DFT results

rhombohedral K$_2$Ca$_2$(CO$_3$)$_3$ [R3] was studied in r2SCAN+rVV10, where its self-trapped hole level depth equals 2.43 eV and its hole self-trapping energy equals 1.095 eV.
Within r²SCAN, hexagonal bismuth(III) phosphate [P3$_1$21] is found to have a self-trapped hole level depth of 2.36 eV and a hole self-trapping energy of 0.84 eV.
Within r²SCAN, tetragonal Ba$_3$Hf$_2$O$_7$ [I4/mmm] is found to have a self-trapped hole level depth of 1.46 eV and a hole self-trapping energy of 0.48 eV.
rutile germania [P4$_2$/mnm] was studied in r2SCAN+rVV10, where its self-trapped hole level depth equals 0.68 eV and its hole self-trapping energy equals 0.01 eV.
Within r2SCAN+rVV10, monoclinic AgAlP$_2$S$_6$ [C2] is found to have a self-trapped hole level depth of 0.31 eV and a hole self-trapping energy of 0.01 eV.
rock-salt barium monoxide was studied in r²SCAN, where its self-trapped hole level depth equals 1.07 eV, its hole self-trapping energy equals 0.15 eV and its depth of the self-trapped hole level on O equals 1.07 eV.
trigonal Na$_2$Sn$_4$O$_9$ [P$\bar{3}$c1] was studied in r²SCAN, where its self-trapped hole level depth equals 1.75 eV, its hole self-trapping energy equals 0.72 eV and its depth of the self-trapped hole level on O equals 1.75 eV.
Within r2SCAN+rVV10, tetragonal bismuth oxide bromide is found to have a self-trapped hole level depth of 1.21 eV and a hole self-trapping energy of 0.26 eV.